Simulation summary

When C-doped SiGe (F-43m, 8.7×10²⁰ cm⁻³, 3.7% of Ge sites substituted) (ordered alloy phase, periodic dopants in the neutral charge state, undoped r2SCAN lattice vectors, spin-orbit effects omitted) is calculated with LAK on r2SCAN geometries (remark: not checked against measurements; other states lie between the host-like edges), the theoretical lowest unoccupied minus highest occupied band energy in the doped supercell over the k-point set is 0.622 eV.